- MnFeCo4Ga2 in R-3m, R-3m order with 50% unlike pairs: r2SCAN+rVV10 (remark: doubtful: it includes the strain energy of another functional's geometry) energy relative to the R-3m ordering with 100% unlike pairs 37.41 meV per atom